Computed values

At the ωB97M-V//r2SCAN+rVV10 level, HfCl4 adsorbed on a full inhibitor layer of butanoic acid (bound by nPrCOOH + OH* → C4H7O2* + H2O; 3.4 per nm²) on a-SiO₂ with a surface OH coverage of 4.1 per nm² (1.45 nm² cell) (remark: not checked against measurements; one patch of a glass that a learned potential made; the slab has a lower form) shows a molecular adsorption energy (negative if bound) of -1.79 eV.
According to RPBE-D3//r2SCAN+rVV10, trisilylamine adsorbed on Si(100)-(2×1), with one NH2 and one H on each dimer, and every NH2 on the same side of the row (coverage 0.85 per nm², intact) (remark: not checked against measurements) has a ΔE_ads (negative means binding) of -0.47 eV.
At the r2SCAN+rVV10//rev-vdW-DF2 level, Ru(CH2CHCCH2)(PhEt) adsorbed on Ru(10-15) (PhEt: ethylbenzene) (remark: the same calculation in rev-vdW-DF2 missed its lab check; some starts fell apart, so it may be short-lived) shows an E_f [reference phases: Ru(s), CH₄(g), H₂(g)] of 8.67 eV.
At the r2SCAN meta-GGA level, an In atom (bonded to 5 O; 2.80 Å from the defect) at an O vacancy holding one H (charge -1; as H on metal; the missing O was bonded to 2 In and 1 Ga; nearest metals Zn at 1.5 Å, In at 1.9 Å, Zn at 2.1 Å, Zn at 2.6 Å and Ga at 3.0 Å) in a-InGaZnO₄ (cooling rate 270 K/ps) (remark: not checked against measurements; a learned potential made the glass; metals trap two of the electrons, and in HSE06 such forms are almost never as stable as charge +1; includes a lasting rearrangement of the glass; without the cell's charged background, about 0.2 eV higher per unit of positive charge; with the core hole its sign may differ) shows an initial-state ΔBE(In 1s) vs. the In mean in the defect-free film of 0.15 eV and an initial-state In 1s core-level binding energy shift relative to the same atom in the defect-free structure of 0.17 eV.
According to r2SCAN on r2SCAN+rVV10 geometries, a Pbcn HfO₂ (111) slab in vacuum (5 cation layers) (indexed on a 4.9 × 5.7 × 5.2 Å cell, at +3% biaxial strain, bare) (remark: not checked against measurements) has an E_surf (mean of both faces, relative to the equally strained crystal) of 1.5 J m⁻², a total energy minus that of the strain-free bulk P21/c structure of 616.8 meV per cation, an E_bulk(parent crystal, same strain) − E_bulk(monoclinic P21/c, unstrained) of 151.6 meV per cation and a size of the vacuum-level shift from one face to the other of 0.00 eV.
According to ωB97M-V//ωB97X-D3(BJ), the gas-phase dissociation Co(MeCp)(CO)2 → Co(MeCp)(CO) + CO (remark: not checked against measurements; the double hybrid and the other functionals disagree) has a D_0 of 1.16 eV.
According to r2SCAN+rVV10//rev-vdW-DF2, the reaction Mo(CH2CCH2)Cp(CO)2* → MoCp(CO)2* + CH2CCH2* on Mo(111) (remark: this method puts whole depositions too far uphill) has a reaction energy for separately adsorbed reactants and products of -0.32 eV.